Compound & System & Theory & Remark & Result \\
\hline
GaN(10$\bar{1}$0) fully covered with Ga-NH$_{2}$ and N-H groups (one NH$_{2}$ per top Ga, one H per top N) & surface N atom (bonded to 3 H and Ga; donating an H bond to Br, donating an H bond to N; 0.1 Å above the adsorbate-free surface's top heavy atom) beside reacted HBr (split into Br (with no bond to the surface) and H (on N)), coverage 1.01 per nm² & PBEsol ΔSCF on r2SCAN+rVV10 geometries & its lab check passed, but had no case like this; other products may be lower & N 1s binding energy (referenced to the vacuum level of the adsorbate-free surface, calibrated to one measured line) 404.00 eV; ΔE$_{B}$(N 1s) relative to the substrate line 2.77 eV \\
α-cristobalite SiO2(101) with 4.9 F per nm² & N atom (bonded to 2 H and N) of intact adsorbed N2H4, coverage 0.61 per nm² & r2SCAN ΔSCF on r2SCAN+rVV10 geometries & its lab check passed, but had no case like this & N 1s binding energy (referenced to the vacuum level of the adsorbate-free surface, calibrated to one measured line) 407.21 eV \\
bare β-Si3N4(0001) & N atom (bonded to 2 C and Hf) of intact adsorbed Hf(NEtMe)4, coverage 0.67 per nm² & PBEsol ΔSCF on r2SCAN+rVV10 geometries & its lab check passed, but had no case like this; the surface is metastable, as it has a lower form; partly dissociated, with a bond stretched by over 18% & N 1s binding energy (referenced to the vacuum level of the adsorbate-free surface, calibrated to one measured line) 403.47 eV; ΔE$_{B}$(N 1s) relative to the substrate line 0.66 eV \\
($\bar{1}$11) face of monoclinic-phase HfO$_{2}$ hydroxylated to 2.3 terminal and 2.3 bridging OH nm⁻² with 2.3 coadsorbed H$_{2}$O nm⁻² & N atom (bonded to 2 C, and to Hf of the surface) of intact adsorbed pyridine, coverage 0.76 per nm² & HSE06 ΔSCF on r2SCAN+rVV10 geometries & its lab check passed, but had no case like this & N 1s binding energy (referenced to the vacuum level of the adsorbate-free surface, calibrated to one measured line) 404.98 eV \\
clean AlN(10$\bar{1}$0) & surface N atom (bonded to 3 Al, and to B of the adsorbate; 0.1 Å below the adsorbate-free surface's top heavy atom) beside intact adsorbed BF3, coverage 1.08 per nm² & PBEsol ΔSCF on r2SCAN+rVV10 geometries & its lab check passed, but had no case like this; at best metastable, as a reacted form is lower; a bond of the surface opens & N 1s binding energy (referenced to the vacuum level of the adsorbate-free surface, calibrated to one measured line) 402.13 eV; ΔE$_{B}$(N 1s) relative to the substrate line 0.77 eV \\
Si(100)-(2×1), with one F on each dimer atom & N atom (bonded to 2 C and Zr; one of 2 alike) of intact adsorbed ZrCp(NMe2)3, coverage 0.85 per nm² & HSE06 ΔSCF on r2SCAN+rVV10 geometries & its lab check passed, but had no case like this; at best metastable, as a reacted form is lower & N 1s binding energy (referenced to the vacuum level of the adsorbate-free surface, calibrated to one measured line) 403.45 eV \\
Ru(0001) fully covered with fcc-site H & N atom (bonded to 2 C and Al) of intact adsorbed Al(NMe2)3, coverage 0.99 per nm² & RPBE ΔSCF on r2SCAN+rVV10 geometries & its lab check passed, but had no case like this; a bond of the surface opens; the hole is probably overscreened in this small cell & N 1s binding energy (referenced to the Fermi level, calibrated to one measured line) 397.33 eV \\
Al$_{2}$O$_{3}$ (amorphous, 7.2 surface OH per nm²) & N atom (in C16H41N4Ta; bonded to 2 C and Ta) of reacted Ta(NtBu)(NEt2)3 (turned into C16H41N4Ta (with H2 from the slab, on O)), coverage 0.45 per nm² & r2SCAN ΔSCF on r2SCAN+rVV10 geometries & its lab check passed, but had no case like this; one small patch, and a learned potential made the glass; the surface is metastable, as it has a lower form; other products may be lower & N 1s binding energy (referenced to the vacuum level of the adsorbate-free surface, calibrated to one measured line) 403.56 eV \\
Si$_{0.5}$Ge$_{0.5}$(100) with every Si–Ge dimer saturated by OH (on Si) and H (on Ge), adjacent dimers in a row oppositely oriented & N atom (in C8H26N4Sn; bonded to H, 2 C and Sn; donating an H bond to O; N-C 1.46 Å, N-Sn 2.30 Å) of reacted Sn(NMe2)4 (turned into C8H26N4Sn (with H2 from the slab, on Ge)), coverage 0.82 per nm² & PBEsol ΔSCF on r2SCAN+rVV10 geometries & its lab check passed, but had no case like this; one random arrangement of the alloy; other products may be lower & N 1s binding energy (referenced to the vacuum level of the adsorbate-free surface, calibrated to one measured line) 403.89 eV \\
bare cubic TaN(100), distorted & surface N atom (bonded to 4 Ta, and to Si of the adsorbate; 0.4 Å above the adsorbate-free surface's top heavy atom) beside reacted SiMe3(OMe) (split into C3H9Si (on N) and CH3O (on Ta)), coverage 0.65 per nm² & RPBE ΔSCF on r2SCAN+rVV10 geometries & its lab check passed, but had no case like this; the thin slab distorts; the surface is metastable, as it has a lower form; the slab is probably too thin, so it may be 0.4 eV off; other products may be lower & N 1s binding energy (referenced to the Fermi level, calibrated to one measured line) 398.05 eV; ΔE$_{B}$(N 1s) relative to the substrate line -0.40 eV \\
TiN(111), with a full layer of NH in the places of the next N & surface N atom (bonded to H and 3 Ti, and to Al of the adsorbate; 0.2 Å above the adsorbate-free surface's top heavy atom) beside the adsorbed product of the step N-H* + AlMe3 → N-AlMe2* + CH4, coverage 1.08 per nm² & RPBE ΔSCF on r2SCAN+rVV10 geometries & its lab check passed, but had no case like this; an idealized termination; the product may have lower forms & N 1s binding energy (referenced to the Fermi level, calibrated to one measured line) 397.08 eV; ΔE$_{B}$(N 1s) relative to the substrate line -0.14 eV \\
Mo(110), with half a layer of O in threefold hollows (2×1) & N atom (bonded to 2 C and Si) of intact adsorbed SiH3(NMe2), coverage 0.89 per nm² & RPBE ΔSCF on r2SCAN+rVV10 geometries & its lab check passed, but had no case like this; at best metastable, as a reacted form is lower & N 1s binding energy (referenced to the Fermi level, calibrated to one measured line) 398.71 eV \\
Ge(100)-(2×1):H,OH with one of each on every dimer and all OH along the same edge of the row & N atom (in C8H25HfN4; bonded to 2 C and Hf, and to Ge of the surface) of reacted Hf(NMe2)4 (turned into C8H26HfN4O (with H2O from the slab, on Ge and O)), coverage 0.78 per nm² & r2SCAN ΔSCF on r2SCAN+rVV10 geometries & its lab check passed, but had no case like this; other products may be lower & N 1s binding energy (referenced to the vacuum level of the adsorbate-free surface, calibrated to one measured line) 403.28 eV \\
hydroxylated anatase TiO2(001), with 4.7 terminal OH per nm² & N atom (in H3N2; bonded to H and N, and to Ti of the surface; accepting an H bond from O) of the adsorbed product of the step OH* + N2H4 → NHNH2* + H2O, coverage 0.78 per nm² & r2SCAN ΔSCF on r2SCAN+rVV10 geometries & the real surface's full reconstruction is left out; the product may have lower forms & N 1s binding energy (referenced to the vacuum level of the adsorbate-free surface, calibrated to one measured line) 404.76 eV \\
bare Pnma-NiSi(010) (shortest cell edge along b) & N atom (bonded to 2 C and Sn; one of 2 alike) of intact adsorbed Sn(NMe2)4, coverage 0.44 per nm² & r2SCAN ΔSCF on r2SCAN+rVV10 geometries & its lab check passed, but had no case like this; the thin slab distorts; the surface is metastable, as it has a lower form; at best metastable, as a reacted form is lower & N 1s binding energy (referenced to the Fermi level, calibrated to one measured line) 397.14 eV \\